Simulation summary

AuAl [P2₁/m] by DFT (PBE) -> min. NN distance for Au 2.624 angstrom